DFT results

* wurtzite AlN(0001) capacitor with short-circuited Nb(110) electrodes, 8-cation-layer monodomain film, abrupt interfaces, body-centered cubic niobium strained to match: RPBE on r2SCAN+rVV10 geometries (remark: the same calculation in r2SCAN+rVV10 missed its lab check; includes any change in the interface's bonding) ferroelectric modulation of the electron barrier height (polarisation away from minus towards the electrode) -0.49 eV
* ferroelectric o-phase (Pca21) Hf$_{0.5}$Zr$_{0.5}$O$_2$ (111) layer between two grounded Ru (0001) contacts, 6 cation planes thick, ordered alloy, at -2% biaxial strain, hcp Ru strained to fit the film, abrupt single-domain model, polarization counted from cubic fluorite: PBEsol on r2SCAN+rVV10 geometries (remark: the same calculation in r2SCAN+rVV10 missed its lab check; includes any change in the interface's bonding) ferroelectric modulation of the electron barrier height (polarisation away from minus towards the electrode) -0.20 eV
* wurtzite GaN(0001) film sandwiched between Hf-terminated HfN(111) electrodes under short-circuit conditions, film with 8 cation planes, rocksalt HfN coherently strained to it, no domain walls: RPBE on r2SCAN+rVV10 geometries (remark: the same calculation in r2SCAN+rVV10 missed its lab check; an interface reacted; a band edge is near the Fermi level in r2SCAN+rVV10, so carriers may spill into the film; includes any change in the interface's bonding) ferroelectric modulation of the electron barrier height (polarisation away from minus towards the electrode) 1.14 eV
* T-phase (P4mm) PbTiO$_3$ (001) layer between two grounded Pt (001) contacts, 17 cation planes thick, ending in PbO, fcc Pt strained to fit the film, abrupt single-domain model, with Ca in place of all the outermost cations at its top interface, at the bottom electrode: PBEsol on r2SCAN+rVV10 geometries (remark: the same calculation in r2SCAN+rVV10 missed its lab check; carriers spilled into the film in r2SCAN+rVV10, so barriers and fields reflect a pinned band edge, not the interface; includes any change in the interface's bonding) ferroelectric modulation of the electron barrier height (polarisation away from minus towards the electrode) 0.05 eV
* T-phase (P4mm) KNbO$_3$ (001) layer between two grounded Al (001) contacts, 17 cation planes thick, ending in NbO2, fcc Al strained to fit the film, abrupt single-domain model: PBEsol on r2SCAN+rVV10 geometries (remark: the same calculation in r2SCAN+rVV10 missed its lab check; sensitive to the k-mesh; carriers spilled into the film in r2SCAN+rVV10, so barriers and fields reflect a pinned band edge, not the interface; includes any change in the interface's bonding) ferroelectric modulation of the electron barrier height (polarisation away from minus towards the electrode) -0.03 eV
* a shorted capacitor of polar (Pca21) Hf0.5Zr0.5O2 (001) between Co-ended CoSi2(001) electrodes, 8 cation planes thick, ordered alloy, fluorite-type CoSi2 strained to fit the film, abrupt single-domain model, polarization counted from cubic fluorite: RPBE on r2SCAN+rVV10 geometries (remark: the same calculation in r2SCAN+rVV10 missed its lab check; the electrode is strained by up to 5.1%; includes any change in the interface's bonding) ferroelectric modulation of the electron barrier height (polarisation away from minus towards the electrode) -1.09 eV
* wurtzite Al$_{0.67}$Sc$_{0.33}$N(0001) capacitor with short-circuited Mo(110) electrodes, t = 8 cation layers, ordered zigzag chains of minority cations, bcc Mo strained to film, monodomain, abrupt interfaces: PBEsol on r2SCAN+rVV10 geometries (remark: the same calculation in r2SCAN+rVV10 missed its lab check; includes any change in the interface's bonding) ferroelectric modulation of the electron barrier height (polarisation away from minus towards the electrode) -0.34 eV
* short-circuited TiN(111)/Hf$_{0.5}$Zr$_{0.5}$O$_2$(001)/TiN(111) capacitor with a polar Pca2_1 film and Ti-terminated electrodes, 8 cation planes thick, ordered alloy, rock-salt TiN strained to fit the film, abrupt single-domain model, polarization counted from cubic fluorite, with 1/2 O removed for each outermost cation at its top interface, at the bottom electrode: r2SCAN+rVV10 (remark: this method missed its lab check; includes any change in the interface's bonding) ferroelectric modulation of the electron barrier height (polarisation away from minus towards the electrode) 0.34 eV, thick-film-scaled change in the interfacial barrier E$_C$ − E$_F$ on ferroelectric switching (P away from minus toward the electrode) 0.38 eV, λ$_{eff}$ 0.031 Å